{"compound": "CsZnInCl6", "space_group": "P312", "method": "SevenNet-0 (machine-learned potential)", "remark": "without LO-TO splitting", "top optical phonon [cm-1]": 244}
{"compound": "Sr2CaBN3", "space_group": "P4/mmm", "method": "MACE-MPA-0 (machine-learned potential)", "remark": "without LO-TO splitting", "top optical phonon [cm-1]": 1688}
{"compound": "SnPb3O6", "space_group": "R3", "method": "rev-vdW-DF2", "remark": "without LO-TO splitting", "top optical phonon [cm-1]": 558}
{"compound": "Sn2SeTe", "space_group": "P4/mmm", "system": "lattice parameters set to Ge2SeTe values", "method": "r²SCAN", "remark": "without LO-TO splitting", "top optical phonon [cm-1]": 161}
{"compound": "Pd2GeSi", "space_group": "Pmc21", "method": "MACE-MPA-0 (machine-learned potential)", "remark": "without LO-TO splitting", "top optical phonon [cm-1]": 298}
{"compound": "NiCrF5", "space_group": "C2/c", "method": "MACE-MPA-0 (machine-learned potential)", "remark": "without LO-TO splitting", "top optical phonon [cm-1]": 630}
{"compound": "CdSb2SeSCl2", "space_group": "Cm", "method": "GGA-PBEsol", "remark": "without LO-TO splitting", "top optical phonon [cm-1]": 277}
{"compound": "Mg2RhAl", "space_group": "P63/mmc", "method": "GGA-PBEsol", "remark": "without LO-TO splitting", "top optical phonon [cm-1]": 345}
{"compound": "MgCoNi2B", "space_group": "P4/mmm", "method": "PET-OMat-S (machine-learned potential)", "remark": "without LO-TO splitting", "top optical phonon [cm-1]": 668}
{"compound": "LaP", "space_group": "Fm-3m", "system": "lattice parameters set to AmP values", "method": "GGA-PBEsol", "remark": "without LO-TO splitting", "top optical phonon [cm-1]": 244}
{"compound": "HfZrSnSe6", "space_group": "P312", "method": "rev-vdW-DF2", "remark": "without LO-TO splitting", "top optical phonon [cm-1]": 228}
{"compound": "ScPtAgAl", "space_group": "F-43m", "method": "HSE", "remark": "without LO-TO splitting", "top optical phonon [cm-1]": 261}